When a vacancy of As in zinc-blende GaAs [F-43m] (charge +2, spin 1/2, about C3v symmetry, nucleus: As with 4 Ga at 2.45 to 2.46 Å, 6.02 Å from the atom with the most spin, mean of 3 alike) is calculated with DD-PBE0 on HSE06 geometries (remark: this charge is never the stable one; the isotropic part lacks core polarization), the ⁷⁵As isotropic hyperfine coupling constant a_iso is 8.37 MHz and the ⁷⁵As dipolar hyperfine coupling A_dip (A∥ = A_iso + 2A_dip) is 3.08 MHz.